{"formula": "Ni2PdSb6", "sg": "P-31m", "xc": "PBEsol+SOC", "plasma energy ħω_p [eV]": 3.5, "root-mean-square Fermi velocity [×10⁶ m/s]": 0.52, "density of states at the Fermi level for both spins [per eV per atom]": 0.38, "λ": 0.25, "electron-phonon coupling parameter for transport": 0.26, "λ_tr-weighted median phonon energy [meV]": 13}
{"formula": "Gd3ScO6", "sg": "Cmc21", "xc": "r²SCAN and HSE06", "remark": "signs depend on the cell's orientation", "piezoelectric stress coefficient e15 [C m⁻²]": 0.07, "piezoelectric stress coefficient e24 [C m⁻²]": 0.43, "piezoelectric stress coefficient e31 [C m⁻²]": -0.25, "piezoelectric stress coefficient e32 [C m⁻²]": 0.41, "piezoelectric stress coefficient e33 [C m⁻²]": 0.07}
{"formula": "FeSb2F12", "sg": "P-1", "xc": "r²SCAN+U+rVV10", "remark": "without LO-TO splitting", "top zone-centre optical mode [cm-1]": 704}
{"formula": "Cs2SiS3", "sg": "C2/m", "xc": "r²SCAN+rVV10", "c_V(298 K) [J/(g K)]": 0.344}
{"formula": "MgSnN2", "sg": "I-42d", "xc": "r2SCAN", "c_V(298 K) [J/(g K)]": 0.425}
{"formula": "AgV2O6", "sg": "P-1", "case": "at 600 K", "xc": "r2SCAN", "phonon thermal conductivity (κ_ph) [W/m·K]": 3.0, "κ_lat without phonon-isotope scattering [W/m·K]": 3.0, "phonon thermal conductivity κ_ph in grains of size 100 nm [W/m·K]": 2.7, "lattice heat diffusivity [mm²/s]": 0.92, "volumetric specific heat at constant volume [MJ/(m³ K)]": 3.27, "mode-heat-capacity-weighted average anharmonic linewidth as a percentage of frequency": 5.2}
{"formula": "ordered Mg0.5Cd0.5O", "sg": "I-42d", "xc": "r2SCAN", "maximum e_33 over all directions [C m⁻²]": 0.95, "maximum longitudinal piezoelectric strain coefficient [pC/N]": 8.9, "highest piezoelectric d constant for shear deformation [pC/N]": 17.2, "hydrostatic charge coefficient d_h (absolute value) [pC/N]": 0.0, "piezoelectric voltage constant g_33 maximized over crystal orientation [mV m/N]": 110, "maximum k_t² [%]": 6.5}
{"formula": "GeB4O7", "sg": "Pmn21", "xc": "r2SCAN", "Ge RMS displacement per axis at 298 K [angstrom]": 0.074, "B RMS displacement per axis at 298 K [angstrom]": 0.059, "O RMS displacement per axis at 298 K [angstrom]": 0.063}